DFT results

amorphous InGaZnO4, O atom (bonded to 2 Ga and 2 Zn; 2.77 Å from the defect) at interstitial H (charge +1; as a hydroxyl; nearest metals Ga at 2.5 Å, Zn at 2.6 Å, Zn at 2.7 Å, In at 2.7 Å and Zn at 3.1 Å) by r²SCAN (remark: such values missed their lab check; a learned potential made the glass) → quadrupole coupling C_Q of ¹⁷O -2.11 MHz, field-gradient asymmetry η 0.34